First-principles data

Calculations on Pb2ZrTiO6 in Pmm2 with DFT-PBEsol (remark: doubtful: it includes the strain energy of another functional's geometry) yield an energy of formation of -2.43 eV per atom.

With DFT (r2SCAN), we obtain for ThCr2Si2-type LaCo2P2 a net moment of 0.25 μB per atom. In experiments on it, the saturation moment per atom is 0.16 μB.